Simulation summary

I-42m Ag2BaGeS4(001) with a Pnma Ca2Sn(100) overlayer / r²SCAN+rVV10 with HSE06 band edges / valence offset (film less substrate) 2.01 eV / conduction offset (film less substrate) 0.767 eV
Fd-3m C(110) with an I-42d CuAlTe2(110) overlayer / r²SCAN+rVV10 with HSE06 band edges / valence offset (film less substrate) 0.522 eV / conduction offset (film less substrate) -2.67 eV
C2/m Ga4GeO8(001) with a C2/m Ga2O3(100) overlayer / r²SCAN+rVV10 with HSE06 band edges / valence offset (film less substrate) -0.176 eV / conduction offset (film less substrate) -0.256 eV
C2/c Nb2O5(100) with a R-3m Sb2Te3(0001) overlayer / r²SCAN+rVV10 with HSE06 band edges / valence offset (film less substrate) 3.79 eV / conduction offset (film less substrate) -0.100 eV
R-3m Sr3P2O8(01-12) on I-42d CuGaS2(110) / r²SCAN+rVV10 with HSE06 band edges / valence offset (film less substrate) -3.00 eV / conduction offset (film less substrate) 2.35 eV
Fdd2 Ba3P4(110) on P63mc ZnS(10-10) [4H polytype] / r²SCAN+rVV10 with HSE06 band edges / valence offset (film less substrate) 1.89 eV / conduction offset (film less substrate) -0.484 eV
Fm-3m LiF(100) on Pa-3 RuS2(100) / r²SCAN+rVV10 with HSE06 band edges / valence offset (film less substrate) -3.35 eV / conduction offset (film less substrate) 6.75 eV
P6_3/mmc BN(0001) with a Pnna BiTaO4(110) overlayer / r²SCAN+rVV10 with HSE06 band edges / valence offset (film less substrate) -0.821 eV / conduction offset (film less substrate) -2.12 eV
Pna2_1 BeSiN2(010) with a P4_12_12 TeO2(100) overlayer, lattice match 2 / r²SCAN+rVV10 with HSE06 band edges / valence offset (film less substrate) 0.272 eV / conduction offset (film less substrate) -2.10 eV
I4_1/a SrWO4(001) with a P6_3/mmc CuAlO2(10-10) overlayer / r²SCAN+rVV10 with HSE06 band edges / valence offset (film less substrate) 2.14 eV / conduction offset (film less substrate) -0.310 eV